First-principles data

With PET-OMat-S (machine-learned potential), we obtain for Hf2MnIr2NiAl2 (space group P-4m2) (using the Ti2MnIr2NiAl2 cell parameters) a stiffness matrix element C44 of 115.6 GPa, a ν_H of 0.348, a v_L (polycrystal) of 5.462 km s⁻¹, a speed of sound (shear waves, polycrystal) of 2.635 km s⁻¹ and a θ_D from elastic constants of 369.6 K.